DFT results

Within r2SCAN meta-GGA, tetragonal FeMn2B2 [P4/mbm] (remark: doubtful) is found to have a shear modulus (Hill average) of 165.4 GPa, a Young's modulus (Hill average) of 398.3 GPa, an elastic constant C11 of 421.7 GPa, an elastic constant C12 of 99.84 GPa, an elastic constant C13 of 152.2 GPa and an elastic constant C33 of 365.6 GPa.